Simulation summary

We ran DFT-PBEsol on BaCaC2O6 [P21/m] and found that its calculated E_gap is 4.68 eV.
We ran HSE12 on Al4AsSb3 [I-42m] and found that its calculated E_gap is 1.87 eV.